Calculated properties

Calculations on the reaction O-Ge(OEt)3* + Te(SiMe3)2 → O-Ge(OEt)2(Te(SiMe3))* + SiMe3(OEt) (ligand swap with a co-reactant; following O-H* + Ge(OEt)4 → O-Ge(OEt)3* + EtOH; the grafted Ge is bonded to one O of the surface) on (101) surface of α-cristobalite SiO₂ with 4.9 Q³ silanols per nm² (simulation cell of area 1.63 nm²) with r²SCAN+rVV10 yield a d_Ge–Te (newly formed bond, final state) of 2.52 Å.